| formula | system | functional | remark | result |
|---|---|---|---|---|
| HfO<sub>2</sub> (Pca2₁) doped with Sn at 12.5% of the cation sublattice | stress-free, one quasi-random Hf28Sn4O64 cell, single domain, axis 1 the long one and 3 along the polarization as counted from fluorite | DFT (r2SCAN) | not checked against measurements | piezoelectric constant e<sub>33</sub> -2.12 C/m2; piezoelectric constant e<sub>31</sub> -3.44 C/m2; piezoelectric constant e<sub>32</sub> -1.95 C/m2; piezoelectric constant e<sub>15</sub> -0.52 C/m2; piezoelectric constant e<sub>24</sub> 0.39 C/m2 |
| wz-GaN with a cation-site In concentration of 25% | stress-free, one quasi-random Ga36In12N48 cell, single domain | DFT (PBEsol) | not checked against measurements | piezoelectric constant e<sub>33</sub> 0.89 C/m2; piezoelectric constant e<sub>31</sub> -0.48 C/m2; piezoelectric constant e<sub>15</sub> -0.33 C/m2; e<sub>31</sub>,f -0.74 C/m2 |
| polar orthorhombic HfO<sub>2</sub> (space group Pca2_1) with 3.12% of the cations replaced by Ca and 6.25% by Nb | stress-free, one quasi-random Hf29Nb2CaO64 cell, single domain, axis 1 the long one and 3 along the polarization as counted from fluorite | r2SCAN+rVV10 | not checked against measurements | piezoelectric constant e<sub>33</sub> -1.37 C/m2; piezoelectric constant e<sub>31</sub> -1.70 C/m2; piezoelectric constant e<sub>32</sub> -1.49 C/m2; piezoelectric constant e<sub>15</sub> -0.23 C/m2; piezoelectric constant e<sub>24</sub> 0.69 C/m2 |
| Hf<sub>0.5</sub>Zr<sub>0.5</sub>O<sub>2</sub> (polar orthorhombic Pca2₁) doped with Ca on 3.12% of the cation sublattice and charge-balanced by vacancies on 1.56% of O sites | (111) film at +2% biaxial strain, one quasi-random Zr16Hf15CaO63 cell, single domain, axis 1 the long one and 3 along the polarization as counted from fluorite | DFT-LDA | not checked against measurements | piezoelectric constant e<sub>33</sub> -1.14 C/m2; piezoelectric constant e<sub>31</sub> -0.83 C/m2; piezoelectric constant e<sub>32</sub> -1.54 C/m2; piezoelectric constant e<sub>15</sub> -0.09 C/m2; piezoelectric constant e<sub>24</sub> 0.91 C/m2 |